Within HSE06 ΔSCF on r2SCAN geometries, amorphous Ga-Zn oxide (Ga:Zn = 5:1) (defect-free, quenched sample 3) (remark: such values missed their lab check; a learned potential made the glass) is found to have a change in the average O 1s − Ga 2p binding energy difference relative to crystalline β-Ga2O3 of -0.11 eV and a Δ[EB(O 1s) − EB(Zn 2p)] (mean binding energies, relative to crystalline ZnO) of -0.02 eV.